Calculated properties

Task: estimate the BLYP result for SrYNO in P4/mmm.
Answer: lowest optical phonon at the zone centre (negative if imaginary) -171.1 cm⁻¹

Q: What does PET-OMAD-S (machine-learned potential) give for VMo4 in R-3m?
A: The lowest optical phonon at the zone centre (negative if imaginary) is 204.0 cm⁻¹.

Task: estimate the r²SCAN result for Al4PAsSb2 in Pmm2.
Answer: lowest optical phonon at the zone centre (negative if imaginary) 63.17 cm⁻¹, mean lattice thermal conductivity at 300 K 30.67 W/(m K) and mean lattice thermal conductivity at 300 K with a single isotope of each element 31.14 W/(m K)

Q: What does MACE-MPA-0 (machine-learned potential) give for YAgZnAl2 in I4mm?
A: The lowest optical phonon at the zone centre (negative if imaginary) is 86.53 cm⁻¹.

Q: What does r²SCAN give for magnesium carbodiimide in R-3m (sheared by +1.5% between the [11-20] and [1-100] axes)?
A: The lowest optical phonon at the zone centre (negative if imaginary) is 257.2 cm⁻¹, the mean electronic relative permittivity is 3.208 and the long-wavelength refractive index (mean over directions) is 1.791.

Q: What does r²SCAN give for chalcopyrite magnesium silicon diphosphide (at 1 gigapascals)?
A: The lowest optical phonon at the zone centre (negative if imaginary) is 131.0 cm⁻¹, the mean lattice thermal conductivity at 300 K is 26.63 W/(m K), the lattice thermal conductivity across the c axis at 300 K is 26.80 W/(m K), the lattice thermal conductivity along the c axis at 300 K is 26.29 W/(m K) and the mean lattice thermal conductivity at 300 K with a single isotope of each element is 27.28 W/(m K).

Q: What does MACE-MPA-0 (machine-learned potential) give for Pb4Cd2SnTe7 in R3m?
A: The lowest optical phonon at the zone centre (negative if imaginary) is 17.05 cm⁻¹.

Task: estimate the GGA-PBEsol result for MoIr2Cu in P4/mmm.
Answer: lowest optical phonon at the zone centre (negative if imaginary) 104.3 cm⁻¹, resistivity from phonons at 300 K (in the basal plane) 12.12 μΩ cm, resistivity from phonons at 300 K (along c) 17.73 μΩ cm, electron-phonon coupling constant λ 0.624 and electrons' mean free path at 300 K 4.495 nm